First-principles data

Task: estimate the r²SCAN on HSE06 geometries result for Cu<sub>In</sub> in cubic In<sub>2</sub>O<sub>3</sub> (charge -1, spin 1/2, on the In site with 6 O at a mean 2.19 Å, about C2 symmetry, nucleus: In with 6 O at 2.13 to 2.27 Å, 3.41 Å from the atom with the most spin, mean of 2 alike) (remark: the isotropic part lacks core polarization).
Answer: isotropic part of the ¹¹⁵In hyperfine interaction -17.2 MHz and b(¹¹⁵In) (A∥ = a + 2b) 0.24 MHz

Task: estimate the HSE06 result for the V<sub>In</sub>–Al<sub>Zn</sub> center in ZnGaInO<sub>4</sub> in P2/m, #10 (Ga and Zn ordered in rows, charge -1, spin 1/2, on the In site with 6 O at a mean 2.19 Å, about Cs symmetry, nucleus: In with 6 O at 2.11 to 2.29 Å, 3.97 Å from the atom with the most spin, mean of 2 alike) (remark: the isotropic part lacks core polarization).
Answer: isotropic part of the ¹¹⁵In hyperfine interaction -2.90 MHz and b(¹¹⁵In) (A∥ = a + 2b) 0.25 MHz